Calculated properties

N_{O} in bixbyite In2O3 was studied in HSE06 (remark: this charge state isn't settled), where its closest nitrogen–oxygen distance, charge state +5 equals 1.25 angstrom and its off-center distance of the N dopant, charge state +5 equals 2.04 angstrom.
Within HSE06, N_{O} in rhombohedral LaAlO3 is found to have a closest nitrogen–oxygen distance, charge state +3 of 1.44 angstrom, an off-center distance of the N dopant, charge state +3 of 1.38 angstrom, a closest nitrogen–aluminum distance, charge state 0 of 1.94 angstrom, an off-center distance of the N dopant, charge state 0 of 0.02 angstrom, a closest nitrogen–aluminum distance, charge state -1 of 1.89 angstrom and an off-center distance of the N dopant, charge state -1 of 0.02 angstrom.